Bi2Te3O10 (C2/c), biaxial ε∥ = -0.75%, (001) plane by HSE → calculated bandgap 3.96 eV
C6H6BIO2 (P-1), external pressure of 1 GPa by rVV10 → calculated minimum vertical band gap 2.916 eV
ordered Si0.5Sn0.5 (P3m1) by GFN1-xTB (tight binding) → K0 59 GPa
ScZrTaO6 (P42nm), +0.75% shear strain between [001] and [110] by DD-RSH-CAM → calculated minimum vertical band gap 5.986 eV
TaW2C (tantalum tungsten carbide) (Cmmm) by GGA-PBEsol → density of states N(E) averaged over approximately EF ± 0.2 eV 0.632 states/eV per atom, Fermi velocity averaged over the Fermi surface 3.531 10⁵ m/s
W-Au compound WAu5 (P-62m), biaxial ε∥ = +1.2%, (0001) plane by r²SCAN → cell volume per atom 17.3 Å³/atom
Ga4Al3As7 (gallium aluminum arsenide) (P1) by GGA-PBEsol (remark: without LO-TO splitting) → maximum zone-center phonon frequency (no LO-TO splitting) 355 cm⁻¹
cubic perovskite TlCaF3 by DD-PBE0 → absorption edge at α = 10 μm⁻¹ 7.411 eV, reflectivity at 589 nm 5.288 %, real part of the complex refractive index at 589 nm 1.597, imaginary refractive index (589 nm) 0.000, real part of the complex refractive index at 193 nm 1.841, imaginary refractive index (193 nm) 0.000